First-principles data

## LiNbO₂ (lithium niobite) (P6₃/mmc)
HSE06 results
calculated band gap: 2.41 eV

## RuPd3Al4 (P4/mmm)
r²SCAN results
calculated band gap: 0.00 eV

## Pd₃CuZn₂ (Cmmm)
r²SCAN results
calculated band gap: 0.00 eV

## KVOCl₄ (C2)
HSE06 results
calculated band gap: 2.56 eV

## Be(H2PO2)2 (P41212)
HSE06 results
calculated band gap: 7.52 eV

## Ag₆SeCl₁₂ (R3̄)
HSE06 results
calculated band gap: 0.00 eV

## Pd4Cu2Ga (P1)
r²SCAN results
calculated band gap: 0.00 eV

## Sn2GeS4 (P21/c)
HSE06 results
calculated band gap: 2.18 eV

## RbPa₂SbS₈ (Cm)
HSE06 results
calculated band gap: 1.79 eV

## C10H8N6O4Tl2 (P21/c)
HSE06 results
calculated band gap: 3.28 eV

## LaCeBr6 (Amm2)
HSE06 results
calculated band gap: 3.81 eV

## C₁₀H₆N₂O₄Se₂ (P2₁/c)
HSE06 results
calculated band gap: 1.88 eV